{"compound": "HfZrTiSeS₅", "space_group": "Cm, no. 8", "method": "rev-vdW-DF2", "remark": "doubtful: it includes the strain energy of another functional's geometry", "HfZrTiS₆–HfZrTiSe₆ mixing energy (Cm endmembers as reference) [meV atom⁻¹]": 0.966}